{"formula": "amorphous InGaZnO4 (cooled at 3 K/ps)", "case": "In atom (with a share of the trapped electrons; neighbours O at 2.09, 2.31, 2.35 and 2.45 Å; nearest metal Ga at 2.82 Å; 1.87 Å from the defect) at an O vacancy (charge 0; the missing O was bonded to 1 In and 2 Ga; nearest metals Ga at 1.7 Å, In at 1.9 Å, Ga at 2.4 Å, In at 3.3 Å and Ga at 3.4 Å)", "xc": "r2SCAN ΔSCF", "remark": "not checked against measurements; a learned potential made the glass", "In 3d core-level binding energy shift relative to the In average in the defect-free film [eV]": 0.00}
{"formula": "α-quartz silicon dioxide", "sg": "P3221, no. 154", "case": "As dopant on a Si site next to a F dopant on an O site, in its lowest form at each charge", "xc": "HSE06", "remark": "not checked against measurements", "formation energy change ΔE_form of the defect in charge state 0 for a -1.5% hydrostatic change in cell volume [meV]": 80, "formation energy change ΔE_form of the defect in charge state 0 for a +1.5% hydrostatic change in cell volume [meV]": -73, "formation enthalpy change of the defect in charge state 0 with -2% equibiaxial strain in the (001) plane [meV]": 219, "formation enthalpy change of the defect in charge state 0 with +2% equibiaxial strain in the (001) plane [meV]": -181, "change in defect formation energy at -1% strain under uniaxial stress along [100] for charge state 0, most favorable orientation [meV]": 26, "change in defect formation energy at +1% strain under uniaxial stress along [100] for charge state 0, most favorable orientation [meV]": -60}